Simulation summary

compound & symmetry & system & method & remark & result \\
\hline
amorphous InGaZnO4 of low density (4.75 g/cm³) & - & Zn atom (bonded to 4 O; 3.01 Å from the defect) at interstitial H (charge -1; as H on metal; nearest metals Zn at 1.6 Å, In at 2.5 Å, Zn at 2.7 Å, Zn at 3.0 Å and In at 3.1 Å) & DFT-r2SCAN & not checked against measurements; a learned potential made the glass; usually not the lowest form at this charge; includes a lasting rearrangement of the glass; without the cell's charged background, about 0.2 eV higher per unit of positive charge; with the core hole its sign may differ & initial-state contribution to the Zn 1s binding energy shift from the average over Zn atoms in the defect-free film -0.50 eV; initial-state chemical shift of the Zn 1s XPS binding energy from the same atom's defect-free value -0.22 eV \\
quartz (silica) & #154 & Cd replacing Si (Cd_Si), charge -2, atom: Si with 4 O at 1.56 to 1.65 Å, 3.2 Å from the defect & DFT-r2SCAN & - & ground-state q_Bader(Si) 3.20 e; change in Si Bader charge relative to the perfect crystal -0.03 e \\
NH₂/NH-terminated amorphous Si₃N₄ (4.3 NH₂/nm², 4.3 NH/nm²) & - & reaction CoCp(CO)2 → Co(C5H5)(CO)* + CO (CoCp(CO)2 = dicarbonyl(cyclopentadienyl)cobalt), 1.16 nm² supercell & optB88-vdW//r2SCAN+rVV10 & not checked against measurements; its edge-sharing tetrahedra may be unusually reactive; one patch of a glass that a learned potential made; the slab has a lower form & ΔE_rxn (separated reactants → adsorbed products) 0.38 eV; reaction energy between isolated reactants and isolated products 0.71 eV; energy required to desorb the gaseous product 0.33 eV \\
a Si dangling bond (backed by two Si and one O) near the interface of Al-doped HfO2/SiO2 on Si(001) & - & 0.6 Å into the Si from interface 1, the upper (001) face of Si against SiO2 & DFT-HSE06 & one site in one model; this method failed its lab check & energy of the +1/0 charge transition level above the valence-band maximum of silicon 0.30 eV; EC − Et (+1/0, Si) 0.82 eV; thermodynamic charge-state transition energy (+1/0) measured from the valence band top of amorphous SiO₂ 3.91 eV; EC − Et (+1/0, a-SiO₂) 3.56 eV; thermodynamic charge-state transition energy (+1/0) measured from the valence band top of amorphous HfO₂ 3.67 eV; EC − Et (+1/0, a-HfO₂) 1.89 eV \\
Sc-doped wurtzite AlN with Sc on 50% of cation sites & - & (0001) layer biaxially strained by +2%, one Al₂₄Sc₂₄N₄₈ quasirandom cell, no configurational averaging & r2SCAN+rVV10 & - & ECN(Al) 4.0; mean Al bond length 1.932 Å; ECN(Sc) 4.5; mean Sc bond length 2.127 Å; ECN(N) 4.0; mean N bond length 2.010 Å \\
rutile germania & #136 & Al replacing Ge (Al_Ge), under the most favourable growth conditions for the dopant, Δμ_Al = -6.67 eV and Δμ_Ge = -3.25 eV relative to the elemental phases & r2SCAN with HSE06 band edges & not checked against measurements & defect formation energy at the valence band maximum (q = +1) 2.56 eV; defect formation energy at the valence band maximum (q = -1) 2.29 eV; defect formation energy at mid-gap 0.41 eV \\
a-InGaZnO (In:Ga:Zn = 10:1:1) & - & O atom (bonded to 3 In and 1 Zn; 3.63 Å from the defect) at interstitial H (charge -1; as a hydroxyl; nearest metals In at 2.5 Å, In at 2.8 Å, In at 2.8 Å, Ga at 2.8 Å and Zn at 2.9 Å) & HSE06 on r2SCAN geometries & such values missed their lab check; a learned potential made the glass; it may ionize in a larger cell; metals trap two of the electrons, and in HSE06 such forms are almost never as stable as charge +1; includes a lasting rearrangement of the glass & nuclear quadrupole coupling constant C_Q of ¹⁷O 2.35 MHz \\
lone copper adatom at a B step on Cu(111) whose edge has bismuth in every second site & - & - & r2SCAN+rVV10 & the adatom is metastable, as it's lower once it enters or rearranges the surface; the adatom is partly embedded, or the surface buckles under it; the added element's arrangement is assumed & first-neighbour Cu distance at the step foot 2.38 Å; Bader atomic charge at the step foot 0.01 e; absolute Hirshfeld spin magnetic moment at the base of the step 0.00 μ_B \\
bilayer of α-In2Se3-type Ga2S3 (fourfold side down) in AbBcA AbBcA stacking & - & stacking sequence read from the bottom up, capital letters denote anions & DFT (LDA) & not checked against measurements & energy relative to AbBcA BcCaB stacking 59.73 meV per unit cell; interlayer gap Δz between the interfacial atomic planes 3.729 Å; electrostatic potential of the top vacuum region relative to the bottom one -2983.7 mV \\
isolated neutral Br–Tl diatomic system & - & best candidate found for the electronic ground state & scalar-relativistic r2SCAN & - & gap from the lowest to the next electron configuration found with the atoms 0.8 Å apart 0.50 eV; gap from the lowest to the next electron configuration found with the atoms 0.9 Å apart 0.98 eV \\
orthorhombic (Pca2_1) Hf₀.₅Zr₀.₅O₂(111) ferroelectric capacitor with Ru(0001) electrodes at zero bias & - & 6 cation planes thick, ordered alloy, hcp Ru strained to fit the film, abrupt single-domain model, polarization counted from cubic fluorite, with 1/2 O removed for each outermost cation at its top interface, polarized away from the top interface & r2SCAN+rVV10 & the same calculation in HSE06 missed its lab check & electron barrier height for polarization directed away from the interface 1.61 eV; EC − EF at the interface that the polarisation points towards 2.01 eV; hole Schottky barrier height with polarization pointing away from the interface 2.96 eV; Φp (P pointing toward the interface) 2.56 eV \\
alpha-aluminum oxide & #167 & Si–N defect pair (Si_Al–N_O), charge 0, C1 symmetry, local vibrational mode: the only one, mainly a stretch of Si-N & DFT-r2SCAN & its lab check passed, but had no case like this & harmonic wavenumber 968 1/cm; ν̃_harm (¹⁴N → ¹⁵N at the defect's N) 945 1/cm; harmonic LVM frequency ω with ³⁰Si instead of ²⁸Si as the defect Si atom 965 1/cm \\
gas-phase dissociative ionization e⁻ + Ru(allyl)Br(CO)3 → RuBr(CO)3 + allyl⁺ + 2 e⁻ & - & - & ωB97M-V//ωB97X-D3(BJ) & not checked against measurements & thermochemical threshold at 0 K 10.55 eV \\
gaseous SrI⁻ & - & singlet, anion of: strontium monoiodide & ωB97X-D3(BJ) & - & Sr Hirshfeld charge -0.46 e; I Hirshfeld charge -0.54 e \\
clean Mo(110) & - & reaction OctSH → C8H17S* + H* (by C-H scission; OctSH = 1-octanethiol), in-plane cell area 1.54 nm², pressure of the gas 10 Pa & transition-state theory on rev-vdW-DF2//r2SCAN+rVV10 & this method missed its lab check on sticking probabilities; assumes that the H is carried off; with estimated vibrations & lg(r_net / s⁻¹) per site, competing pathways excluded, T = 150 °C 4.1; lg(r_net / s⁻¹) per site, competing pathways excluded, T = 250 °C 4.3; lg(r_net / s⁻¹) per site, competing pathways excluded, T = 350 °C 4.2; lg(r_net / s⁻¹) per site, competing pathways excluded, T = 450 °C 4.2 \\
gas-phase dissociative ionization e⁻ + WF5(OtBu) → WF4(OtBu)⁺ (as loosely held pieces) + F + 2 e⁻ & - & - & PBE0-D3(BJ)//ωB97X-D3(BJ) & not checked against measurements & thermochemical threshold at 0 K 11.98 eV \\
4H-silicon carbide & #186 & Pd replacing Si (Pd_Si), minimum-energy configuration at every charge state & DFT-HSE06 & not checked against measurements & formation energy relative to the unstrained crystal at -1.5% hydrostatic volume strain, charge +1, Fermi energy at the valence band edge 119 meV; formation energy relative to the unstrained crystal at +1.5% hydrostatic volume strain, charge +1, Fermi energy at the valence band edge -116 meV; formation enthalpy change of the defect in charge state +1 with -2% equibiaxial strain in the (001) plane, Fermi energy at the valence-band edge 203 meV; formation enthalpy change of the defect in charge state +1 with +2% equibiaxial strain in the (001) plane, Fermi energy at the valence-band edge -56 meV; E_form(ε = -1%) − E_form(ε = 0), uniaxial σ ∥ [100], q = +1, EF = EV, lowest-energy orientation 91 meV; E_form(ε = +1%) − E_form(ε = 0), uniaxial σ ∥ [100], q = +1, EF = EV, lowest-energy orientation 6 meV \\
rupture of the Si–O linkage of Si(OH)₂F-OH by the F⁻ anion with water as solvent & - & 1 M etchant, 3 more waters treated explicitly, associative channel & PBE0-D3(BJ)/SMD//B3LYP-D4 & this method missed its lab check & Gibbs free energy barrier at 25 °C (largest rise from the reactants or any preceding minimum) 73.3 kJ mol⁻¹; log10 k (Eyring, per bond, k in s⁻¹, 25 °C, 1 M etchant) -0.1 \\
[Mn(C₆H₅N₃)(H₂O)₅]²⁺(aq) & - & octahedral, sextet, ligand bound by 1 ring N, protonated at ring N; ligand, in any protonation state: benzotriazole & B3LYP-D4/C-PCM with no outer waters & - & harmonic wavenumber of the highest-frequency mode 3831 1/cm \\
solid Fe(C5Me5)2 & - & molecular crystal, space group Cmce, 2 formula units per primitive cell & rev-vdW-DF2 & this method missed its lab check on differences between like compounds & ΔZPE of sublimation -2.8 kJ mol⁻¹ \\
BN & F-43m & P on B's site & DFT-HSE06 & a further charge may be stable & q_max (stable charge states) 2 e; lower limit of the stable charge states 0.00 e \\
gaseous CH2OMe⁻ & - & rearranged, anion of: methoxymethyl radical & ωB97M-V//ωB97X-D3(BJ) & - & ground-state 2S + 1 value 1 \\
one oxygen atom incorporated on the molybdenum sublattice of Mo₃Si at 0.6 Å below the silicon-terminated (110) face & - & O moves off-site on relaxation & r2SCAN+rVV10 on rescaled rev-vdW-DF2 geometries & the same calculation in rev-vdW-DF2 missed its lab check on pure metals; metastable, as the impurity lies lower away from the site & energy to replace one molybdenum atom with oxygen, using gaseous H₂O minus H₂ as the source and solid molybdenum as the sink 2.15 eV; E_seg (vs. equivalent site 4.1 Å deep, negative when this site is preferred) -0.79 eV \\
(0001) surface of ruthenium carrying 4.0 F per nm² on the terrace & - & etch step *RuO3 + *F → RuO3F(g) (the Ru is an adatom, and takes F from the terrace), 1.01 nm² surface cell & r2SCAN+rVV10 & not checked against measurements; other bonds change too; the open-shell product is less sure & overall reaction energy to the desorbed products 6.04 eV; desorption energy of the gas-phase product from its most stable adsorbed configuration found 5.49 eV \\
H loss from Si₃H₈* to give SiH₃SiHSiH₃* and H* on the Si-terminated (111) facet of CoSi₂ already carrying 16.1 Si adatoms per nm² & - & surface cell area 1.12 nm² & harmonic transition-state theory on optB88-vdW//rev-vdW-DF2 & the same calculation in rev-vdW-DF2 missed its lab check on clean surfaces' barriers & log10 k_fwd (s⁻¹) at 200 °C 6.8; log10 k_fwd (s⁻¹) at 300 °C 7.8; log10 k_fwd (s⁻¹) at 400 °C 8.5; log10(k_rev/s⁻¹) at 300 °C, per site at unit coverages 0.1; log10 of the reactive sticking probability at 300 °C -3.9 \\
gas-phase reaction cyclo[CH2CH2CH2CHCH] → cyclo[CH2CHCH2CHCH] + H & - & - & a collision-limit estimate on PBE0-D3(BJ) with Lindemann falloff & not checked against measurements & decadic logarithm of the maximum rate coefficient in s⁻¹ at 300 °C in 100 Pa of N₂ -18.3 \\
clean Co(0001) & - & reaction HfCl4 → HfCl3* + Cl* at a full inhibitor layer of aniline (bound by aniline → C6H6N* + ½ H2; 2.0 per nm²), less one molecule per cell,, in-plane cell area 1.47 nm², pressure of the gas 10 Pa & transition-state theory on r2SCAN+rVV10 & not checked against measurements; an unconfirmed saddle; with estimated vibrations & Arrhenius activation energy of the reaction from the adsorbed state at 250 °C 0.16 eV; lg(A/s⁻¹) for the forward reaction of the adsorbed reactant, T = 250 °C 13.1; log10[k(250 °C)/s⁻¹] for the adsorbed precursor state reacting 11.6; common logarithm of the rate coefficient for the reverse process (per second) at 250 °C 11.7; log10 of the forward turnover frequency in s⁻¹ at 250 °C, neglecting the reverse reaction 4.1 \\
dissociative electron capture by NbCl₄(NCO) in the gas phase giving NbCl₄ + NCO⁻ & - & - & PBE0-D3(BJ)//ωB97X-D3(BJ) & not checked against measurements & thermochemical threshold at 0 K -0.24 eV \\
Hf₀.₅Zr₀.₅O₂:Ti (Pca2₁, Ti on 12.5% of cation sites) & - & fully relaxed at zero stress, one Hf₁₄Zr₁₄Ti₄O₆₄ special quasirandom structure, uniform switching path that exchanges the polar and spacer layers & r2SCAN+rVV10 & not checked against measurements; another path to the same state is lower & activation barrier for ferroelectric switching 55.5 meV per formula unit \\
a-InGaZnO (In:Ga:Zn = 2:1:2) & - & Zn atom (bonded to 5 O at 1.91 to 2.35 Å), pristine, quenched model 2 & r2SCAN with semicore states & such values missed their lab check; a learned potential made the glass & QCC C_Q for Zn-67 17.0 MHz \\
Ga-doped wurtzite Al₀.₈₃Sc₀.₁₇N with Ga on 16.7% of cation sites & - & σ = 0, Al₃₂Sc₈Ga₈N₄₈ SQS (one configuration), homogeneous P reversal, wurtzite → h-BN-like → inverted wurtzite & DFT-PBEsol & - & spontaneous polarization Ps (half the switched charge along c) 124.2 μC cm⁻² \\
O vacancy with added H and F near the a-HfO₂/a-In₂O₃ interface & - & 0.6 Å into the a-In₂O₃ from interface 1 & DFT-r2SCAN & one site in one model; one charge is only metastable; the glass itself may hold the carrier; its depth differs with its charge; the same calculation in HSE06 missed its lab check & thermodynamic charge-state transition energy (+2/0) measured from the valence band top of amorphous In₂O₃ 2.10 eV \\